DFT results

When the reaction O-H* + Ru(EtCp)(dmpd) → O-Ru(EtCp)* + Hdmpd (Ru(EtCp)(dmpd) = (2,4-dimethylpentadienyl)(ethylcyclopentadienyl)ruthenium) on amorphous SiO2 surface with an OH density of 4.1 nm⁻² (at a gas pressure of 10 Pa, in a 1.45 nm² simulation cell) is calculated with transition-state theory on optB88-vdW//r2SCAN+rVV10 (remark: r2SCAN+rVV10 missed its lab check on sticking probabilities; an approximate top, which may be no true saddle; one patch of a glass that a learned potential made; the product can fall back, so it assumes a further step that takes 1 s; the slab has a lower form), the log10 of the net rate per site in s⁻¹ at 150 °C, ignoring competing reactions is -1.6, the log10 of the net rate per site in s⁻¹ at 250 °C, ignoring competing reactions is -0.2, the log10 of the net rate per site in s⁻¹ at 350 °C, ignoring competing reactions is 0.7 and the log10 of the net rate per site in s⁻¹ at 450 °C, ignoring competing reactions is 1.3.

We ran transition-state theory on rev-vdW-DF2//r2SCAN+rVV10 on the reaction [C4H7O]* + Hf(NMe2)4 → NMe2* + [C4H7O]Hf(NMe2)3* (Hf(NMe2)4 = tetrakis(dimethylamido)hafnium) at a full inhibitor layer of butanal (bound by butanal → C4H7O* + ½ H2; 3.8 per nm²), less one molecule per cell, on bare Ru(0001) slab (at a gas pressure of 10 Pa, in a 1.57 nm² simulation cell) (remark: not checked against measurements; from a constrained structure, not a true saddle; the product can fall back, so it assumes a further step that takes 1 s; with estimated vibrations) and found that its log10 of the net rate per site in s⁻¹ at 150 °C, ignoring competing reactions is -5.8, its log10 of the net rate per site in s⁻¹ at 250 °C, ignoring competing reactions is -6.3 and its log10 of the net rate per site in s⁻¹ at 350 °C, ignoring competing reactions is -8.1.